Simulation summary

| Compound | System | Functional | Remark | Result |
|---|---|---|---|---|
| amorphous In-Zn mixed oxide with a molar In-to-Zn ratio of 1:3 | 18 In atoms, pristine, quenched model 7 | HSE06 on r2SCAN geometries | such values missed their lab check, which had only other elements; a learned potential made the glass | mean size of the quadrupole coupling C_Q of ¹¹⁵In (over all) 193 MHz; mean size of the quadrupole coupling C_Q of ¹¹⁵In (over the 10 bonded to 5 O) 196 MHz; mean size of the quadrupole coupling C_Q of ¹¹⁵In (over the 7 bonded to 6 O) 189 MHz |
| a-InGaZnO (In:Ga:Zn = 5:1:6) | 30 In atoms, pristine, quenched model 5 | r2SCAN meta-GGA | such values missed their lab check, which had only other elements; a learned potential made the glass | mean size of the quadrupole coupling C_Q of ¹¹⁵In (over all) 195 MHz; mean size of the quadrupole coupling C_Q of ¹¹⁵In (over the 19 bonded to 5 O) 204 MHz; mean size of the quadrupole coupling C_Q of ¹¹⁵In (over the 10 bonded to 6 O) 179 MHz |